Calculated properties

crystal	system	method	mean bond length from V to the ligand's phosphoryl O [Å]	mean bond length from V to water [Å]	number of hydrogen bonds donated to the outer waters	number of hydrogen bonds accepted from the outer waters
[V(H2PO4)(H2O)5]2+ (solvent: water)	octahedral, triplet, ligand bound by 1 phosphoryl O, protonated at phosphoryl O ×2; ligand, in any protonation state: phosphate	B3LYP-D4/C-PCM with 12 explicit outer waters	1.945	2.042	9	3